Simulation summary

r2SCAN run on Zr₂Pd₉Te (P4/mmm) finished: mean atomic volume = 16 A^3/atom
r2SCAN shifted to the HSE06 gap with spin–orbit coupling run on BePo (P63mc) finished: refractive index in the long-wavelength limit = 2.88, high-frequency dielectric constant = 8.32, index of refraction at 589 nm = 3.23, double refraction at long wavelengths = 0.051, optical anisotropy Δn (589 nm) = 0.137, direct absorption edge (α = 1 μm⁻¹) = 1.91 eV
r2SCAN run on V₂Ru₅GaB₂ (P4/mbm), Mössbauer signal from 99Ru nuclei finished: site-averaged isomer shift δIS (rel. to Ru metal) = -0.20 mm/s
r2SCAN run on Dy3NSe3 (Pnma) finished: elastic stiffness C11 = 107 GPa, elastic stiffness C12 = 35.8 GPa, elastic stiffness C13 = 44.6 GPa, elastic stiffness C22 = 139 GPa, elastic stiffness C23 = 45.5 GPa, elastic stiffness C33 = 94.4 GPa
HSE06 run on FeB₂O₄ (P1̄) finished: maximum magnitude of the atomic-sphere moment μ(Fe) = 3.49 Bohr magnetons
HSE06 run on Mn2Fe(PO4)3 (C2/c) finished: calculated direct gap Eg^dir = 2.09 eV
r2SCAN run on ZrTaNi₆ (P6̄m2) finished: reflectance at a wavelength of 450 nm = 63 %, reflectance at a wavelength of 550 nm = 60 %, reflectance at a wavelength of 633 nm = 57 %, reflectance at a wavelength of 650 nm = 57 %
r2SCAN run on GdYPt₂Ga₄ (Amm2) finished: calculated band gap with SOC = 0.00 eV
r2SCAN run on Na₂MnGeS₄ (I4̄) finished: shortest Ge–S distance = 2.22 Å, shortest Mn–S distance = 2.40 Å, shortest Na–S distance = 2.72 Å
r2SCAN+U run on Ba₆Mn₅O₁₅ (R32) finished: in-plane electron effective mass m*ab = 4.5 m0, c-axis electron effective mass = 2.0 m0
r2SCAN+rVV10 run on C₁₄H₁₈Br₄GeN₂ (C2/m) finished: energy above hull (E_hull) = 139 meV atom⁻¹, cohesive energy Ec = 4.52 eV per atom, ρ_calc = 2.32 g/cm^3
r2SCAN run on Rb₂La₂IrO₇ (R3̄c) finished: electron band mass = 10.00 m0